Computed values

## CoAg (P-6m2)
EAM (force field) results
G_Hill: 45.85 GPa
VRH Young's modulus: 124.3 GPa
C11: 225.9 GPa
C12: 130.1 GPa
C13: 95.93 GPa
C33: 202.2 GPa